Simulation summary

At the r²SCAN ΔSCF on r²SCAN+rVV10 geometries level, a surface Hf atom (bonded to 6 O, and to N of the adsorbate; 3.2 Å below the adsorbate-free surface's top heavy atom) beside intact adsorbed NMe3 on amorphous HfO2 with 6.7 OH per nm² (coverage 0.84 per nm²) (remark: its lab check passed, but had no case like this; one small patch, and a learned potential made the glass; its calibration, in a metal, may not carry over; less sure for a transition metal in a compound) shows a core-level Hf 4f7/2 binding energy (from the vacuum level of the adsorbate-free surface, calibrated to one measured line) of 20.78 eV.